Calculated properties

Crystal; Symmetry; measured; Theory; Result
Sc2AgAl3; P-6m2; -; the RPA on formation and cohesion (on PBEsol's orbitals); "RPA cohesive energy 3.69 eV/atom; RPA formation energy -0.43 eV/atom"
Ca3Al2N4; C2/c; -; the RPA on formation and cohesion (on PBEsol's orbitals); "RPA cohesive energy 4.58 eV/atom; RPA formation energy -1.22 eV/atom"
β-magnesium molybdate; -; formation enthalpy = -329.9 kcal/mol, or -2.384 eV/atom (298 K); the RPA on formation and cohesion (on PBEsol's orbitals); "RPA cohesive energy 5.25 eV/atom; RPA formation energy -2.35 eV/atom"
Pd2Zn; Pnma; -; the RPA on formation and cohesion (on PBEsol's orbitals); "RPA cohesive energy 3.22 eV/atom; RPA formation energy -0.51 eV/atom"
KSnP; P6_3mc; -; the RPA on formation and cohesion (on PBEsol's orbitals); RPA cohesive energy 2.88 eV/atom
Sr2Ru2GeN; Immm; -; the RPA on formation and cohesion (on PBEsol's orbitals); "RPA cohesive energy 4.47 eV/atom; RPA formation energy -0.39 eV/atom"
γ-Cu3Sn; Fm-3m; -; the RPA on formation and cohesion (on PBEsol's orbitals); RPA cohesive energy 3.21 eV/atom
Ti4N5; C2/m; -; the RPA on formation and cohesion (on PBEsol's orbitals); RPA cohesive energy 6.12 eV/atom
Na2LiSn; F-43m; -; the RPA on formation and cohesion (on PBEsol's orbitals); RPA cohesive energy 1.86 eV/atom
Sr2TlN; P6_3/mmc; -; the RPA on formation and cohesion (on PBEsol's orbitals); "RPA cohesive energy 2.97 eV/atom; RPA formation energy -0.49 eV/atom"
KTl; P63/mmc; KTl (Cmce): formation enthalpy = -13.5 kcal/mol, or -0.293 eV/atom (298 K); the RPA on formation and cohesion (on PBEsol's orbitals); "RPA cohesive energy 1.54 eV/atom; RPA formation energy -0.05 eV/atom"
Pd2In3; P-3m1; -; the RPA on formation and cohesion (on PBEsol's orbitals); RPA cohesive energy 3.37 eV/atom
ZrCu4Cd; F-43m; -; the RPA on formation and cohesion (on PBEsol's orbitals); RPA cohesive energy 3.49 eV/atom
Li3InGe2; I4_1/amd; -; the RPA on formation and cohesion (on PBEsol's orbitals); RPA cohesive energy 2.59 eV/atom
SrBi3; Pm-3m; -; the RPA on formation and cohesion (on PBEsol's orbitals); "RPA cohesive energy 2.75 eV/atom; RPA formation energy -0.49 eV/atom"
RbSnAs; P6_3mc; -; the RPA on formation and cohesion (on PBEsol's orbitals); RPA cohesive energy 2.68 eV/atom
ZrZnAl2; P42/mmc; -; the RPA on formation and cohesion (on PBEsol's orbitals); RPA cohesive energy 3.88 eV/atom
Li3Sb (trilithium antimonide); Fm-3m; -; the RPA on formation and cohesion (on PBEsol's orbitals); "RPA cohesive energy 2.50 eV/atom; RPA formation energy -0.73 eV/atom"
VAs2 (vanadium diarsenide); C2/m; -; the RPA on formation and cohesion (on PBEsol's orbitals); RPA cohesive energy 4.03 eV/atom
zirconium tin carbide MAX phase; -; -; the RPA on formation and cohesion (on PBEsol's orbitals); RPA cohesive energy 6.42 eV/atom
LiCo2Ge; Fm-3m; -; the RPA on formation and cohesion (on PBEsol's orbitals); RPA cohesive energy 3.63 eV/atom
Ba5Ti3O11; Amm2; -; the RPA on formation and cohesion (on PBEsol's orbitals); RPA cohesive energy 5.79 eV/atom
orthorhombic tricopper germanide; -; -; the RPA on formation and cohesion (on PBEsol's orbitals); "RPA cohesive energy 3.36 eV/atom; RPA formation energy -0.02 eV/atom"
Pd2AuHg; Fm-3m; -; the RPA on formation and cohesion (on PBEsol's orbitals); "RPA cohesive energy 2.88 eV/atom; RPA formation energy -0.22 eV/atom"